Si2GeO6 (C222) / MACE-MPA-0+D3(BJ) (machine-learned potential) (remark: doubtful: the cell and its end members may not have kept one structure) / SiO2–GeO2 mixing energy (P6222 endmembers as reference) 3.934 meV atom⁻¹